Zr2GeS5Te in Cm, no. 8 by LDA => mixing enthalpy with respect to P31m Ge3S5Te and P31m Zr3S5Te 58.72 meV per atom
ZrGe2S5Te in Cm, no. 8 by HSE06 (remark: doubtful: it includes the strain energy of another functional's geometry) => mixing enthalpy with respect to P31m Ge3S5Te and P31m Zr3S5Te 46.14 meV per atom